Calculated properties

Calculations on gold diffusion by exchange with a vacancy in cubic intermetallic OsAl in Pm-3m (on Os's site, paired with a vacancy of Os, rich limits set by the pure elements or spontaneous vacancies, ignoring other compounds) with RPBE on r2SCAN geometries (remark: the same calculation in r2SCAN missed its lab check; an upper bound; diffusion in real samples may be far faster) yield a Q with thermal equilibrium vacancies (Os-rich limit) of 3.96 eV and a Q with thermal equilibrium vacancies (Al-rich limit) of 3.23 eV. Calculations on niobium diffusion by exchange with a vacancy in hexagonal hafnium boride HfB2 in P6/mmm (on Hf's site, paired with a vacancy of Hf, rich limits set by the pure elements or spontaneous vacancies, ignoring other compounds) with optB86b-vdW on r2SCAN geometries (remark: the same calculation in r2SCAN missed its lab check; may not be converged with the cell's size; diffusion in real samples may be far faster) yield a Q with thermal equilibrium vacancies (Hf-rich limit) of 11.41 eV and a Q with thermal equilibrium vacancies (B-rich limit) of 8.29 eV. With RPBE on r2SCAN geometries, we obtain for cobalt diffusion by exchange with a vacancy in orthorhombic titanium silicide TiSi2 in Cmcm (on Ti's site, paired with a vacancy of Ti, axes a < c < b, rich limits set by the pure elements or spontaneous vacancies, ignoring other compounds) (remark: the same calculation in r2SCAN missed its lab check; an upper bound; a lower path may be missing; diffusion in real samples may be far faster) a Q with thermal equilibrium vacancies (Ti-rich limit) of 5.94 eV and a Q with thermal equilibrium vacancies (Si-rich limit) of 4.56 eV. Calculations on bismuth diffusion by exchange with a vacancy in cubic titanium nitride TiN in Fm-3m (on N's site, paired with a vacancy of N, rich limits set by the pure elements or spontaneous vacancies, ignoring other compounds) with RPBE on r2SCAN geometries (remark: the same calculation in r2SCAN missed its lab check; diffusion in real samples may be far faster) yield a Q with thermal equilibrium vacancies (Ti-rich limit) of 2.33 eV and a Q with thermal equilibrium vacancies (N-rich limit) of 4.09 eV. Calculations on rhodium diffusion by exchange with a vacancy in hexagonal Os in P63/mmc (on Os's site, paired with a vacancy of Os) with optB86b-vdW on r2SCAN geometries (remark: the same calculation in r2SCAN missed its lab check on differences between solutes) yield a diffusion activation energy at the equilibrium vacancy concentration of 6.21 eV and an activation energy for diffusion with a frozen-in vacancy concentration of 2.90 eV. With PBEsol on r2SCAN geometries, we obtain for Be migration by the vacancy mechanism in WC in P-6m2 (on W's site, paired with a vacancy of W, rich limits set by the pure elements or spontaneous vacancies, ignoring other compounds) (remark: the same calculation in r2SCAN missed its lab check; may not be converged with the cell's size; diffusion in real samples may be far faster) a Q with thermal equilibrium vacancies (W-rich limit) of 9.28 eV and a Q with thermal equilibrium vacancies (C-rich limit) of 8.79 eV. With RPBE on r2SCAN geometries, we obtain for niobium diffusion by exchange with a vacancy in cubic hafnium carbide HfC in Fm-3m (on Hf's site, paired with a vacancy of Hf, rich limits set by the pure elements or spontaneous vacancies, ignoring other compounds) (remark: the same calculation in r2SCAN missed its lab check; diffusion in real samples may be far faster) a Q with thermal equilibrium vacancies (Hf-rich limit) of 12.98 eV and a Q with thermal equilibrium vacancies (C-rich limit) of 11.86 eV. With r²SCAN, we obtain for sodium diffusion by exchange with a vacancy in hexagonal palladium silicide Pd2Si in P-62m (on Pd's site, paired with a vacancy of Pd, rich limits set by the pure elements or spontaneous vacancies, ignoring other compounds) (remark: this method missed its lab check; diffusion in real samples may be far faster) a Q with thermal equilibrium vacancies (Pd-rich limit) of 2.64 eV and a Q with thermal equilibrium vacancies (Si-rich limit) of 1.60 eV. With optB86b-vdW on r2SCAN geometries, we obtain for Rh migration by the vacancy mechanism in TaSi2 in P6222 (on Ta's site, paired with a vacancy of Ta, rich limits set by the pure elements or spontaneous vacancies, ignoring other compounds) (remark: the same calculation in r2SCAN missed its lab check; an upper bound; a lower path may be missing; diffusion in real samples may be far faster) a Q with thermal equilibrium vacancies (Ta-rich limit) of 8.13 eV and a Q with thermal equilibrium vacancies (Si-rich limit) of 6.77 eV. With r²SCAN, we obtain for zirconium diffusion by exchange with a vacancy in tetragonal iridium oxide IrO2 in P42/mnm (on Ir's site, paired with a vacancy of Ir, rich limits set by the pure elements or spontaneous vacancies, ignoring other compounds) (remark: this method missed its lab check; a structure wasn't relaxed in its final electronic state; diffusion in real samples may be far faster) a Q with thermal equilibrium vacancies (Ir-rich limit) of 8.61 eV and a Q with thermal equilibrium vacancies (O-rich limit) of 5.75 eV. With optB86b-vdW on r2SCAN geometries, we obtain for copper diffusion by exchange with a vacancy in cubic intermetallic RhAl in Pm-3m (on Al's site, paired with a vacancy of Al, rich limits set by the pure elements or spontaneous vacancies, ignoring other compounds) (remark: the same calculation in r2SCAN missed its lab check; diffusion in real samples may be far faster) a Q with thermal equilibrium vacancies (Rh-rich limit) of 2.37 eV and a Q with thermal equilibrium vacancies (Al-rich limit) of 4.10 eV. With RPBE on r2SCAN geometries, we obtain for Mn migration by the vacancy mechanism in V2N in P-31m (on V's site, paired with a vacancy of V, rich limits set by the pure elements or spontaneous vacancies, ignoring other compounds) (remark: the same calculation in r2SCAN missed its lab check; diffusion in real samples may be far faster) a Q with thermal equilibrium vacancies (V-rich limit) of 4.53 eV and a Q with thermal equilibrium vacancies (N-rich limit) of 3.25 eV.